Computed values

Task: estimate the DFT (r2SCAN) result for CuAu-ordered InGaP<sub>2</sub> [P-4m2] (-1% uniaxial strain along [001]).
Answer: elastic strain energy 0.577 meV/atom and uniaxial tensile stress (negative in compression) -0.777 GPa

Task: estimate the DFT (LDA) result for Ge<sub>2</sub>S<sub>3</sub>Se [Pm] (+2% biaxial strain in the (100) plane).
Answer: elastic strain energy 8.307 meV/atom and average in-plane normal stress (+ tensile, − compressive) 3.325 GPa

Q: What does MACE-MPA-0+D3(BJ) (machine-learned potential) give for CsLiCu2Br4 [I222] (-0.5% uniaxial strain along [100])?
A: The elastic strain energy is 0.039 meV/atom and the uniaxial tensile stress (negative in compression) is -0.082 GPa.

Task: estimate the DFT (r2SCAN) result for HgCd<sub>4</sub>SeTe<sub>4</sub> [R3m] (+1.5% biaxial strain in the (0001) plane, other dimensions held).
Answer: elastic strain energy 4.484 meV/atom and average in-plane normal stress (+ tensile, − compressive) 1.364 GPa

Task: estimate the PET-OMAD-S (machine-learned potential) result for TiO2 [Pna21] (-1% uniaxial strain along [010]).
Answer: elastic strain energy 0.235 meV/atom and uniaxial tensile stress (negative in compression) -0.308 GPa

Task: estimate the mBEEF result for TaPtAl [F-43m] (-3.6% uniaxial strain along [110]).
Answer: elastic strain energy 17.43 meV/atom and uniaxial tensile stress (negative in compression) -8.410 GPa

Task: estimate the DFT (PBEsol) result for RuPSe [P2<sub>1</sub>/c] (+0.75% biaxial strain in the (001) plane).
Answer: elastic strain energy 2.273 meV/atom and average in-plane normal stress (+ tensile, − compressive) 2.987 GPa

Q: What does DFT (r2SCAN) give for calcium difluoride [Fm-3m] (-2% uniaxial strain along [110])?
A: The elastic strain energy is 1.771 meV/atom and the uniaxial tensile stress (negative in compression) is -2.115 GPa.

Q: What does DFT (PBEsol) give for Sr<sub>5</sub>MgO<sub>6</sub> [C2/m] (+1% biaxial strain in the (100) plane)?
A: The elastic strain energy is 1.853 meV/atom and the average in-plane normal stress (+ tensile, − compressive) is 1.877 GPa.

Task: estimate the DFT (r2SCAN) result for B<sub>4</sub>N<sub>2</sub>PAs [R3m] (-1.5% uniaxial strain along [0001]).
Answer: elastic strain energy 3.826 meV/atom and uniaxial tensile stress (negative in compression) -8.915 GPa

Q: What does DFT (r2SCAN) give for Ga<sub>5</sub>P<sub>3</sub>Sb<sub>2</sub> [R3m] (+3% biaxial strain in the (11-20) plane, other dimensions held)?
A: The elastic strain energy is 20.79 meV/atom and the average in-plane normal stress (+ tensile, − compressive) is 4.449 GPa.

Q: What does SevenNet-l3i5 (machine-learned potential) give for GeSi<sub>3</sub> [Pmma] (+2% uniaxial strain along [100], other dimensions held)?
A: The elastic strain energy is 3.906 meV/atom and the uniaxial tensile stress (negative in compression) is 2.904 GPa.

Task: estimate the DFT (LDA) result for Mg<sub>5</sub>Se<sub>2</sub>Te<sub>3</sub> [I-4m2] (+0.8% uniaxial strain along [001]).
Answer: elastic strain energy 0.173 meV/atom and uniaxial tensile stress (negative in compression) 0.173 GPa

Q: What does DFT (PBEsol) give for LaPbSbO6 [P312] (+2% biaxial strain in the (11-20) plane)?
A: The elastic strain energy is 5.655 meV/atom and the average in-plane normal stress (+ tensile, − compressive) is 3.008 GPa.

Task: estimate the DFT (r2SCAN) result for Sr<sub>6</sub>Bi<sub>3</sub>IBr<sub>2</sub> [C2/m] (+4.5% biaxial strain in the (001) plane, other dimensions held).
Answer: elastic strain energy 28.09 meV/atom and average in-plane normal stress (+ tensile, − compressive) 2.335 GPa

Q: What does MACE-MPA-0 (machine-learned potential) give for KInO<sub>2</sub> [P6<sub>3</sub>/mmc] (+2% biaxial strain in the (11-20) plane)?
A: The elastic strain energy is 5.714 meV/atom and the average in-plane normal stress (+ tensile, − compressive) is 2.931 GPa.

Q: What does vdW-DF2 give for ilmenite-type sodium metaniobate (+2% biaxial strain in the (0001) plane)?
A: The elastic strain energy is 8.087 meV/atom and the average in-plane normal stress (+ tensile, − compressive) is 4.849 GPa.

Task: estimate the DFT (r2SCAN) result for Pb<sub>7</sub>Sn<sub>3</sub> [C2/m] (+2% biaxial strain in the (001) plane, other dimensions held) (remark: doubtful).
Answer: elastic strain energy 7.806 meV/atom

Task: estimate the DFT (r2SCAN) result for Zr<sub>3</sub>TiO<sub>8</sub> [P-43m] (+0.8% biaxial strain in the (001) plane).
Answer: elastic strain energy 1.847 meV/atom and average in-plane normal stress (+ tensile, − compressive) 3.349 GPa

Task: estimate the r2SCAN+D3(BJ) result for yuanjiangite (AuSn) (+2.4% biaxial strain in the (0001) plane, other dimensions held) (remark: doubtful).
Answer: elastic strain energy 15.86 meV/atom

Q: What does MACE-MPA-0 (machine-learned potential) give for InAuI<sub>2</sub> [C2/m] (-0.5% uniaxial strain along [100])?
A: The elastic strain energy is 0.010 meV/atom and the uniaxial tensile stress (negative in compression) is -0.016 GPa.

Q: What does DFT (PBEsol) give for HfNb2N [P4/nmm] (+1% biaxial strain in the (001) plane)?
A: The elastic strain energy is 2.768 meV/atom and the average in-plane normal stress (+ tensile, − compressive) is 2.982 GPa.

Task: estimate the hybrid DFT (HSE06) result for ZnCdO<sub>2</sub> [P4/mmm] (+3.6% uniaxial strain along [001]).
Answer: elastic strain energy 5.639 meV/atom and uniaxial tensile stress (negative in compression) 4.140 GPa

Task: estimate the DFT (r2SCAN) result for Ba4Ge3O10 [I4/mmm] (+0.75% uniaxial strain along [110]).
Answer: elastic strain energy 0.586 meV/atom and uniaxial tensile stress (negative in compression) 1.887 GPa